Q: What does DFT (PBEsol) give for Mg/Mo(100) (single adatom)?
A: The closest Mo separation at the diffusion saddle point (lowest-barrier hop) is 2.78 Å, the height above the topmost atom of the clean surface at the saddle point of the lowest-barrier hop is 2.12 Å, the q_Bader(TS), lowest-barrier hop is 0.77 e and the magnitude of the adatom's Hirshfeld magnetic moment (spin only) at the easiest hop's transition state is 0.00 μB.